Calculated properties

interstitial H in non-crystalline Sn-Zn oxide of metal ratio Sn:Zn = 1:2, N = 154 atoms, sample 4
functional: HSE06 (relaxed in HSE06)
remark: a learned potential made the glass; the activation energy is too high, to judge by measurements on In-Ga-Zn oxides
minimax barrier for long-range diffusion starting at the lowest-energy site, charge state +1: 1.06 eV